Simulation summary

| compound | symmetry | functional | shear modulus (Hill average) [GPa] | Young's modulus (Hill average) [GPa] | elastic constant C11 [GPa] | elastic constant C12 [GPa] | elastic constant C13 [GPa] | elastic constant C33 [GPa] |
|---|---|---|---|---|---|---|---|---|
| trigonal Cd5Hg3S7Se | P3m1, #156 | Stillinger-Weber (force field) | 33.06 | 84.35 | 109.2 | 41.15 | 37.40 | 114.1 |